Simulation summary

- PbFCl-type barium chlorofluoride: HSE calculated Eg (direct) 6.84 eV, D_calc 4.50 g cm⁻³, energy above the convex hull of competing phases -40 meV per atom [observed: density 4.51 g/cm³ (tetragonal, 291 K)]
- K2CuAuCl6 [I4/mmm, #139]: HSE06 with spin-orbit coupling calculated electronic band gap 0.56 eV
- CuHgSeCl [Pbam, #55]: HSE calculated Eg (direct) 1.59 eV
- KFe2OF5 [Immm, #71]: r²SCAN+U fit to orders, Monte Carlo Néel temperature TN from a fit to the energies of magnetic orderings 487 K